HSE06 on r2SCAN+rVV10 geometries run on Hf0.5Zr0.5O2:Ge (Pca2₁, Ge on 9.38% of cation sites), zero stress, one Zr15Hf14Ge3O64 SQS supercell, coherent switching path through the t-phase finished: theoretical band gap (at the transition state) = 5.75 eV
HSE06 on r2SCAN+rVV10 geometries run on H-stacked WS2-on-MoS2 bilayer in metal-over-metal (AbA CbC) registry, stacking listed bottom to top, anions in uppercase, layers strained to a common in-plane lattice constant (remark: not checked against measurements) finished: theoretical band gap = 1.65 eV
HSE06 on r2SCAN+rVV10 geometries run on ZrO2:La,Nb (6.25 and 6.25 cat%, respectively) in the monoclinic P21/c phase, on a (001) polar-phase template at 0% epitaxial strain, in its own energetically favored orientation, one Zr28La2Nb2O64 quasirandom configuration (remark: not checked against measurements) finished: theoretical band gap (counting any defect levels) = 4.62 eV
HSE06 on r2SCAN+rVV10 geometries run on polar orthorhombic (Pca21) HfO2 with Y on 12.5% of the cation sites, Si on 6.25% of the cation sites and compensating vacancies on 3.12% of the O sites, stress-free, one quasi-random Hf26Y4Si2O62 cell, lowest unconstrained path found for polarization reversal in 32 formula units (remark: the polar phase is strongly distorted) finished: theoretical band gap (at the transition state) = 5.51 eV
HSE06 on r2SCAN+rVV10 geometries run on ZrO2:Ti (Pca2₁, Ti on 3.12% of cation sites), mechanically free, single SQS configuration Zr31TiO64, uniform polarization flip, spacer layers turn polar and polar layers turn into spacers (remark: the band's highest image may be no saddle; another path to the same state is lower) finished: theoretical band gap (at the transition state) = 5.28 eV
r2SCAN+rVV10 run on polar Pca2₁ phase of HfO2 with 12.5 cat.% V and N on 6.25% of anion sites, unstressed, disorder represented by a single Hf28V4O60N4 quasirandom cell (remark: not checked against measurements) finished: theoretical band gap (counting any defect levels) = 2.39 eV
r2SCAN run on GaN with dual cation substitution by Mg (4.17%) and Ti (4.17%) in the layered-hexagonal (h-BN-type) phase, layers held planar, unstressed, disorder represented by a single Ga44Mg2Ti2N48 quasirandom cell (remark: the same calculation in HSE06 missed its lab check) finished: theoretical band gap (counting any defect levels) = 1.96 eV
HSE06 on r2SCAN+rVV10 geometries run on polar orthorhombic (Pca21) HfO2 with Mg on 3.12% of the cation sites and compensating vacancies on 1.56% of the O sites, on a (001) polar-phase template at -3% epitaxial strain, in its own energetically favored orientation, one Hf31MgO63 quasirandom configuration (remark: not checked against measurements) finished: theoretical band gap (counting any defect levels) = 5.38 eV